(110)-oriented silicon with hydrogen surface termination outside the reaction site, band of the antisymmetric Si-Cl stretch of Cl bonded to Si (one mode per cell) at the reacting site after the step SiH2Cl2(g) → SiHCl2* + H* (at two bonded surface atoms (bare Ge and bare Ge)), 1.3 nm² cell | rev-vdW-DF2 (remark: not checked against measurements; the product may have lower forms) | infrared intensity (per cell, field normal to the surface) 0.0 km/mol